Computed values

With PET-MAD-S 1.6 (machine-learned potential), we obtain for SiTe2 [No. 122] an average volume per atom of 34 A^3/atom.
With PBEsol, we obtain for Cs5F4I [C2/m] (remark: doubtful) a hole effective mass (harmonic mean over directions) of 1.290 m0.
With MACE-MPA-0 (machine-learned potential), we obtain for BaB2GeO6 [No. 148] (-0.75% [0001] uniaxial strain) an average volume per atom of 12 A^3/atom.
With HSE06, we obtain for Mg2Sc2Cu3Zn [P-4m2] (on the lattice of Mg2Sc2Au3Zn) an electronic density of states near the Fermi level (within about 0.2 eV) of 0.581 states/eV per atom.